Computed values

freestanding Hf0.5Zr0.5O2 membrane with (101) faces and 6 cation layers, derived from the tetragonal P42/nmc polymorph, Miller indices w.r.t. a = 3.6, b = 3.6, c = 5.2 Å, alternating Hf/Zr planes, clean, 1 V_O and 1 Ba_Hf per 45 Å², dopants in the outermost cation plane by r²SCAN+rVV10 (remark: not checked against measurements; the doped film is only metastable) → solution energy per Ba, taking up rock-salt BaO and giving off monoclinic HfO2 -1.888 eV per Ba, change in vacuum-level discontinuity on dopant incorporation (surface near the dopants minus remote surface) -1.23 eV
freestanding ZrO2 membrane with (101) faces and 6 cation layers, derived from the tetragonal P42/nmc polymorph, 3.6 × 3.6 × 5.2 Å cell setting, adsorbate-free, 1 Zr-site Ba dopant(s) and 1 vacant O site(s) per 45 Å² cell, dopants at mid-thickness by r²SCAN on r²SCAN+rVV10 geometries (remark: not checked against measurements; includes the doped film's leaving its phase) → solution energy per Ba, taking up rock-salt BaO and giving off monoclinic ZrO2 0.579 eV per Ba, size of the change in the vacuum-level discontinuity caused by doping 0.45 eV